Computed values

intermediate 2 for Br2 oxidation of the Zn-Te bond of Zn(OH)(H2O)2-TeH (ZnTe cluster model) in aqueous solution, 3 further explicit waters, etchant at 1 mol/L, multistep oxidation; at this point: with the bond whole and no new group other than water on the metal after the oxidant has split; B3LYP-D4/C-PCM; Zn–Te(leaving group) distance: 2.702 angstrom